compound	system	theory	remark	TS energy vs. gas-phase reactant [eV]
reaction MoH2Cp2* → MoHCp2* + H* on Mo(110) precovered with 1.1 (Cp) per nm²	lateral cell area: 1.75 nm²	RPBE//rev-vdW-DF2	the barrier may be far too high, as the path may not begin at the reactant's lowest pose; only an estimate, as no saddle converged	-1.62